DFT results

Formula & Space group & Case & Method & Remark & Result & expt. \\
\hline
ordered W$_{0.5}$Mo$_{0.5}$Se$_2$ & #187 & neutral tungsten vacancy defect, 24 atoms per supercell & r2SCAN & doubtful: the moment doesn't fit the electron count, so bands are partly filled on this k-mesh & net spin moment of the cell 1.857 μB; largest spin moment on one atom 0.236 μB & - \\
ordered Ga$_{0.75}$Al$_{0.25}$N & #8 & - & MACE-MPA-0 (machine-learned potential) & - & volume 11 Å³/atom & - \\
BaSnO$_3$ & #65 & at a (110) biaxial strain of -1.2% & PBE0@PBE & - & calculated widest gap near the Fermi level 2.991 eV; calculated gap between filled and empty levels 2.991 eV & unstrained BaSnO3 (perovskite, Pm-3m): band gap 3.1 eV \\
Bi2Sb2SeTe5 & Pm & sheet, 2 layers & PBE+D3(BJ) & - & calculated smallest direct gap 0.489 eV & - \\
TaNSe & P21/c & - & WC & - & density of states within about 0.4 eV of the Fermi level 0.138 states/eV per atom & - \\
HfVSi & P4/nmm & Zr substituting for Hf, 25% Zr & r2SCAN & - & density of states within about 0.4 eV of the Fermi level 0.452 states/eV per atom & - \\
Hf$_2$VS$_4$Se$_2$ & #8 & sheet, 2 ML & PBE+D3(BJ) & - & density of states within about 0.2 eV of the Fermi level 0.482 states/eV per atom; spin polarisation near the Fermi level 86.41 %; largest spin moment on one atom 1.095 μB & - \\
Sc2Sb2Se2STe3 & - & sheet & PBEsol & doubtful & electron affinity 4.7 eV & - \\